Computed values

CH3OH(ads) → CH2OH(ads) + H(ads) on Ru(0001) with 1.3 nm⁻² of preadsorbed 2,4-dimethylpentadienyl, 1.59 nm² cell, dmpd: 2,4-dimethylpentadienyl by harmonic transition-state theory on rev-vdW-DF2 (remark: this method missed its lab check on clean surfaces' barriers; any barrier to entering the layer is left out) => log10(reaction probability per collision from the gas) at 300 °C, site blocking by the layer ignored -3.6